{"compound": "ZnSe2O5", "space_group": "Pbcn", "system": "Ho on Zn's site, in equilibrium with the phases into which the crystal would decompose", "method": "r2SCAN with HSE06 band edges", "remark": "further charges may be stable", "defect formation energy with EF halfway between the VBM and CBM [eV]": 1.25}